Calculated properties

r²SCAN+rVV10 run on dried amorphous SiO2, with strained, exposed Si and 1.4 free OH per nm², surface Si atom (bonded to 3 O, and to C of the adsorbate; 1.3 Å below the adsorbate-free surface's top heavy atom) beside reacted hexafluorobutadiene (inserted into a surface Si-O bond), coverage 0.69 per nm² (remark: one small patch, and a learned potential made the glass; the surface is metastable, as it has a lower form; other products may be lower) finished: shortest bond length Si-O = 1.62 Å, longest bond length Si-O = 1.65 Å, bond length Si-C (to the adsorbate) = 1.91 Å